Computed values

Calculations on the (100) surface of CsH2I (Pmmn) (10.8 Å film) with r2SCAN+rVV10 yield a valence band maximum below the vacuum level of 5.46 eV.